Calculated properties

We ran ωB97M-V/SMD//B3LYP-D4 with 12 explicit outer waters and a learned potential's vibrations on the aqueous conversion of [Zr(NO3)(OH)(H2O)5]²⁺ (dodecahedral, singlet, ligand bound by 2 O) to [Zr(NO3)(OH)(H2O)6]²⁺ (square antiprismatic, singlet, ligand bound by 1 O) (balanced by liquid water; ligand, in any protonation state: nitrate) (remark: not checked against measurements; unsure by about 10 kJ/mol) and found that its standard Gibbs energy change at 25 °C is 15.0 kJ mol⁻¹.

When the aqueous conversion of [Ti(C5H7O2)(OH)(H2O)3]²⁺ (octahedral, singlet, ligand bound by 2 carbonyl O) to [Ti(C5H7O2)(OH)(H2O)4]²⁺ (pentagonal bipyramidal, singlet, ligand bound by 2 carbonyl O) (balanced by liquid water; ligand, in any protonation state: acetylacetonate) is calculated with ωB97M-V/SMD//B3LYP-D4 with no outer waters (remark: not checked against measurements), the standard Gibbs energy change at 25 °C is 26.8 kJ mol⁻¹.

When the aqueous conversion of [BiCl3(H2O)3] (octahedral, singlet) to [BiCl3(H2O)2] (square pyramidal, singlet) (balanced by liquid water) is calculated with r2SCAN-D4/SMD//B3LYP-D4 with no outer waters (remark: not checked against measurements), the standard Gibbs energy change at 25 °C is -7.7 kJ mol⁻¹.

When the aqueous conversion of [Ca(C4H4O6)(H2O)5] (dodecahedral, singlet, ligand bound by 2 alcohol OH and 1 carboxyl O, protonated at coordinated alcohol O ×2) to [Ca(C4H4O6)(H2O)6] (capped square antiprismatic, singlet, ligand bound by 2 alcohol OH and 1 carboxyl O, protonated at coordinated alcohol O ×2) (balanced by liquid water; ligand, in any protonation state: L-tartrate) is calculated with r2SCAN-D4/SMD//B3LYP-D4 with no outer waters (remark: not checked against measurements), the standard Gibbs energy change at 25 °C is 13.0 kJ mol⁻¹.

When the aqueous conversion of [Ti(C2H4NO2)(OH)3(H2O)] (distorted octahedral, singlet, ligand bound by 1 amine N and 1 carboxyl O) to [Ti(C2H4NO2)(OH)3] (trigonal bipyramidal, singlet, ligand bound by 1 amine N and 1 carboxyl O) (balanced by liquid water; ligand, in any protonation state: glycinate) is calculated with r2SCAN-D4/SMD//B3LYP-D4 with no outer waters (remark: not checked against measurements), the standard Gibbs energy change at 25 °C is 10.6 kJ mol⁻¹.

When the aqueous conversion of [Nb(SO4)(OH)3(H2O)2] (distorted octahedral, singlet, ligand bound by 1 sulfuryl O) to [NbO(SO4)(OH)(H2O)3] (octahedral, singlet, ligand bound by 1 sulfuryl O) (balanced by liquid water; ligand, in any protonation state: sulfate) is calculated with r2SCAN-D4/SMD//B3LYP-D4 with no outer waters (remark: not checked against measurements), the standard Gibbs energy change at 25 °C is 12.1 kJ mol⁻¹.

We ran ωB97M-V/SMD//B3LYP-D4 with 12 explicit outer waters and a learned potential's vibrations on the aqueous conversion of [Pb(HO2)(OH)(H2O)2] (seesaw, singlet, ligand bound by 1 O, protonated at O) to [Pb(HO2)(OH)(H2O)] (trigonal pyramidal, singlet, ligand bound by 1 O, protonated at O) (balanced by liquid water; ligand, in any protonation state: peroxide) (remark: not checked against measurements; unsure by about 10 kJ/mol) and found that its standard Gibbs energy change at 25 °C is 10.0 kJ mol⁻¹.

When the aqueous conversion of [Bi(NH3)3(H2O)3]³⁺ (roughly octahedral, singlet) to [Bi(NH3)3(H2O)5]³⁺ (dodecahedral, singlet) (water gained or lost referenced to the liquid) is calculated with PBE0-D3(BJ)/SMD//B3LYP-D4 with no outer waters (remark: not checked against measurements), the standard Gibbs energy change at 25 °C is 9.4 kJ mol⁻¹.